Computed values

monoclinic SnPb₃O₈ [#6] by r2SCAN => mean distance from Pb to its 7 nearest neighbours 2.242 Å, mean distance from Sn to its 7 nearest neighbours 2.167 Å